First-principles data

amorphous Hf2Si2O5N2 network, reaction Hf-N + H2 → Hf-H + H-N of one molecule with one Hf-N bond, at one 2.05 Å bond picked for a low product, with the attacked Hf bonded to 3 N and 3 O, and the leaving N to 1 Si and 2 Hf at angles of 116° and 130° to the bond, at the transition state
functional: r²SCAN+rVV10
remark: a learned potential made the glass; the attacked bond doesn't fully break
net charge on the attacked Hf by Bader partitioning: 2.53 e
net atomic charge of the leaving N from Bader analysis: -1.88 e
net Bader charge on the reacting molecule's attacking H: -0.36 e
net Bader charge on the transferring H: 0.28 e